First-principles data

With MACE-MPA-0+D3(BJ) (machine-learned potential), we obtain for BiBr₃ in R3̄ a bulk modulus of 11 GPa.

Calculations on La2Rh3Al in R-3m with GGA-PBEsol yield a bulk modulus of 125 GPa.

With rVV10, we obtain for Mo2SSeTe2 in P3m1 a bulk modulus of 46 GPa.

Calculations on ZrTa₂Ti₃Sn₃ in Amm2 (with the lattice vectors of Hf₂ZrTi₃Sn₃) with GGA-PBEsol yield a bulk modulus of 113 GPa.

With PET-OMat-S (machine-learned potential), we obtain for SrMgAl₄ in P6/mmm a bulk modulus of 42 GPa.

Calculations on LiSb₃O₄Br₂ in Amm2 with GGA-PBEsol yield a bulk modulus of 52 GPa.

With r2SCAN meta-GGA, we obtain for B2PN in I-42d a bulk modulus of 243 GPa.

Calculations on Cs2CuAsCl6 in Fm-3m with GGA-PBEsol yield a bulk modulus of 39 GPa.